First-principles data

Calculations on Sr3Ag3Au8 (#71) with DFT (r2SCAN) yield a mean atoms-in-molecules (AIM) charge on Sr of 1.48 e, a mean atoms-in-molecules (AIM) charge on Ag of 0.01 e and a mean atoms-in-molecules (AIM) charge on Au of -0.56 e. With r2SCAN+U+rVV10, we obtain for Na2PbMnCl6 (#146) a Bader volume averaged over Na sites of 9.1 Å3, a Bader volume averaged over Pb sites of 24.3 Å3, a Bader volume averaged over Mn sites of 11.6 Å3 and a Bader volume averaged over Cl sites of 32.7 Å3.